{"compound": "hexagonal Ba3Ir(CN)3", "space_group": "P63/m, hexagonal", "system": "p-type conduction", "method": "r2SCAN + SOC", "remark": "The undoped crystal's own electrons and holes change the coefficient by 10 μV/K or more up to 10¹⁸ per cm³ at 600 K and up to 10¹⁹ at 900 K, and the second set's often at heavier doping and lower temperature too. Those values, of which some even have their sign reversed, hang on the gap, and on giving electrons and holes the same relaxation time. r2SCAN usually makes a gap too narrow. HSE06 gives these bands a gap of 1.15 eV", "Seebeck coefficient at 900 K and a carrier concentration of 1e+18 cm⁻³ [uV/K]": -152, "Seebeck coefficient at 900 K and a carrier concentration of 1e+19 cm⁻³ [uV/K]": 303, "Seebeck coefficient at 900 K and a carrier concentration of 1e+20 cm⁻³ [uV/K]": 353, "Seebeck coefficient at 900 K and a carrier concentration of 1e+21 cm⁻³ [uV/K]": 153}
{"compound": "monoclinic Ca2AsPO7", "space_group": "Cm, monoclinic", "system": "p-type conduction", "method": "r2SCAN + SOC", "Seebeck coefficient at 900 K and a carrier concentration of 1e+18 cm⁻³ [uV/K]": 806, "Seebeck coefficient at 900 K and a carrier concentration of 1e+19 cm⁻³ [uV/K]": 608, "Seebeck coefficient at 900 K and a carrier concentration of 1e+20 cm⁻³ [uV/K]": 410, "Seebeck coefficient at 900 K and a carrier concentration of 1e+21 cm⁻³ [uV/K]": 214}
{"compound": "BaSnGe3O9", "space_group": "P-6c2", "system": "holes", "method": "HSE06 + SOC", "Seebeck coefficient at 900 K and a carrier concentration of 1e+18 cm⁻³ [uV/K]": 806, "Seebeck coefficient at 900 K and a carrier concentration of 1e+19 cm⁻³ [uV/K]": 608, "Seebeck coefficient at 900 K and a carrier concentration of 1e+20 cm⁻³ [uV/K]": 410, "Seebeck coefficient at 900 K and a carrier concentration of 1e+21 cm⁻³ [uV/K]": 210}
{"compound": "YCrO4F", "space_group": "C2/m", "system": "holes", "method": "HSE06 + SOC", "remark": "The holes are so heavy that they may hop rather than move in bands, which the calculation assumes", "Seebeck coefficient at 900 K and a carrier concentration of 1e+18 cm⁻³ [uV/K]": 830, "Seebeck coefficient at 900 K and a carrier concentration of 1e+19 cm⁻³ [uV/K]": 632, "Seebeck coefficient at 900 K and a carrier concentration of 1e+20 cm⁻³ [uV/K]": 433, "Seebeck coefficient at 900 K and a carrier concentration of 1e+21 cm⁻³ [uV/K]": 232}
{"compound": "hP12-WB2", "space_group": "P63/mmc", "system": "holes", "method": "r2SCAN + SOC", "remark": "The undoped crystal's own electrons and holes change the coefficient by 10 μV/K or more up to 10²¹ per cm³ at 300 K, up to 10²¹ at 600 K and up to 10²¹ at 900 K, and the second set's often at heavier doping and lower temperature too. Those values, of which some even have their sign reversed, hang on the overlap, and on giving electrons and holes the same relaxation time. r2SCAN can close a real gap", "Seebeck coefficient at 900 K and a carrier concentration of 1e+18 cm⁻³ [uV/K]": -7, "Seebeck coefficient at 900 K and a carrier concentration of 1e+19 cm⁻³ [uV/K]": -7, "Seebeck coefficient at 900 K and a carrier concentration of 1e+20 cm⁻³ [uV/K]": -7, "Seebeck coefficient at 900 K and a carrier concentration of 1e+21 cm⁻³ [uV/K]": -7}
{"compound": "γ-GeSe", "space_group": "P63mc", "system": "holes", "method": "r2SCAN + SOC", "remark": "The undoped crystal's own electrons and holes change the coefficient by 10 μV/K or more up to 10¹⁹ per cm³ at 300 K, up to 10²⁰ at 600 K and up to 10²⁰ at 900 K, and the second set's often at heavier doping and lower temperature too. Those values, of which some even have their sign reversed, hang on the gap, and on giving electrons and holes the same relaxation time. r2SCAN usually makes a gap too narrow. HSE06 gives these bands a gap of 0.21 eV", "Seebeck coefficient at 900 K and a carrier concentration of 1e+18 cm⁻³ [uV/K]": -85, "Seebeck coefficient at 900 K and a carrier concentration of 1e+19 cm⁻³ [uV/K]": -69, "Seebeck coefficient at 900 K and a carrier concentration of 1e+20 cm⁻³ [uV/K]": 68}
{"compound": "tetragonal Ag2CdSiO4", "space_group": "I-4, tetragonal", "system": "p-type conduction", "method": "r2SCAN + SOC", "remark": "The undoped crystal's own electrons and holes change the coefficient by 10 μV/K or more up to 10¹⁸ per cm³ at 300 K, up to 10¹⁹ at 600 K and up to 10²⁰ at 900 K, and the second set's often at heavier doping and lower temperature too. Those values, of which some even have their sign reversed, hang on the gap, and on giving electrons and holes the same relaxation time. r2SCAN usually makes a gap too narrow. HSE06 gives these bands a gap of 1.24 eV", "Seebeck coefficient at 900 K and a carrier concentration of 1e+18 cm⁻³ [uV/K]": -142, "Seebeck coefficient at 900 K and a carrier concentration of 1e+19 cm⁻³ [uV/K]": -103, "Seebeck coefficient at 900 K and a carrier concentration of 1e+20 cm⁻³ [uV/K]": 196, "Seebeck coefficient at 900 K and a carrier concentration of 1e+21 cm⁻³ [uV/K]": 124}
{"compound": "wurtzite-stannite Cu2CdSiS4", "system": "free carriers (electrons)", "method": "HSE06 + SOC", "Seebeck coefficient at 900 K and a carrier concentration of 1e+18 cm⁻³ [uV/K]": -460, "Seebeck coefficient at 900 K and a carrier concentration of 1e+19 cm⁻³ [uV/K]": -266, "Seebeck coefficient at 900 K and a carrier concentration of 1e+20 cm⁻³ [uV/K]": -108}